Simulation summary

When hexagonal Be1 F4 K1 Li1 (space group P6₃) is calculated with evGW0 from r2SCAN, the least direct gap by evGW0 is 12.82 eV.